Calculated properties

r2SCAN meta-GGA gives In on Si's site with added H near the interface of SiO2 on Si(001) (model 3) (3.4 Å into the Si from interface 1) (remark: one site in one model; shallow levels aren't counted) a Fermi-level-independent charge state within the band gap of Si of 0.00 e.